Computed values

With r2SCAN, we obtain for Os2TaTi (Fm-3m, no. 225) (wavelength: 633, thickness: 10) a lowest of the three principal plasma energies of 4.84 eV, a middle principal plasma frequency normalised by the highest of 1, a spectral reflectance at 633 nm of 49 %, a localized surface plasmon resonance quality factor −ε1/ε2 at 633 nm of 0.00, a lightness in CIE L*a*b* colour space of 78 and an a* (+ red, − green) of 0.00.

Calculations on Ir4Si5 (P2_1/m, no. 11) (wavelength: 633, thickness: 10) with r2SCAN yield a lowest of the three principal plasma energies of 2.14 eV, a middle principal plasma frequency normalised by the highest of 0.53, a spectral reflectance at 633 nm of 38 %, a localized surface plasmon resonance quality factor −ε1/ε2 at 633 nm of 0.00, a lightness in CIE L*a*b* colour space of 70 and an a* (+ red, − green) of -2.

With r2SCAN, we obtain for FeMo4Ta5 (R-3m, no. 166) (wavelength: 633, thickness: 10) a lowest of the three principal plasma energies of 4.72 eV, a middle principal plasma frequency normalised by the highest of 0.94, a spectral reflectance at 633 nm of 58 %, a localized surface plasmon resonance quality factor −ε1/ε2 at 633 nm of 0.14, a lightness in CIE L*a*b* colour space of 79 and an a* (+ red, − green) of 2.

With PBEsol, we obtain for Al2InPd5 (I4/mmm, no. 139) (wavelength: 633, thickness: 10) a lowest of the three principal plasma energies of 5.56 eV, a middle principal plasma frequency normalised by the highest of 0.85, a spectral reflectance at 633 nm of 63 %, a localized surface plasmon resonance quality factor −ε1/ε2 at 633 nm of 0.62, a lightness in CIE L*a*b* colour space of 80 and an a* (+ red, − green) of 1.

With r2SCAN, we obtain for TbS (Fm-3m) a lowest of the three principal plasma energies of 7.06 eV, a middle principal plasma frequency normalised by the highest of 1, a solar absorptivity of a planar surface of 19 %, a luminous transmittance in daylight (10 nm film) of 78 %, a localized surface plasmon resonance quality factor −ε1/ε2 at 633 nm of 4.96 and a spectral reflectance at 633 nm of 88 %.

With PBEsol, we obtain for MgPd5Te (P4/mmm, no. 123) (wavelength: 633, thickness: 10) a lowest of the three principal plasma energies of 2.78 eV, a middle principal plasma frequency normalised by the highest of 0.69, a spectral reflectance at 633 nm of 66 %, a localized surface plasmon resonance quality factor −ε1/ε2 at 633 nm of 0.48, a lightness in CIE L*a*b* colour space of 84 and an a* (+ red, − green) of 0.00.